Calculated properties

Q: What does r2SCAN+rVV10 give for Sr2AgHgSnSb(10-12) surface (space group P3m1)?
A: The surface energy is 0.77 J/m^2.

Q: What does r²SCAN give for the (001) surface of La3Mn2N6 (space group I4/mmm)?
A: The work function Φ is 2.91 eV.

Task: estimate the r2SCAN+rVV10 result for Ag3PtSbTe4 (space group Pca2_1).
Answer: net magnetic moment μ 0.00 Bohr magnetons per atom

Q: What does r2SCAN+rVV10 give for MnCrVS3 (space group P6_322)?
A: The V/N is 16.1 Å³ per atom.

Task: estimate the HSE06 result for Ni6CoMn8O23F (space group P1).
Answer: calculated bandgap energy 2.29 eV

Q: What does r2SCAN+rVV10 give for TiRu2P3 (space group Pmn2_1)?
A: The ρ is 6.71 g/cc, the formation energy with respect to competing phases is 74 meV atom⁻¹, the cohesive energy (E_coh) is 5.66 eV per atom and the electronic density of states at the Fermi level N(EF) is 0.50 per eV per atom.

Task: estimate the r2SCAN+rVV10 result for CoGaSe3 (space group P2_1).
Answer: ΔEf -0.43 eV per atom

Q: What does r²SCAN give for DyPtAu (space group Cmcm)?
A: The ρ is 15.32 g/cc, the formation energy with respect to competing phases is 13 meV atom⁻¹ and the electronic density of states at the Fermi level N(EF) is 0.33 per eV per atom.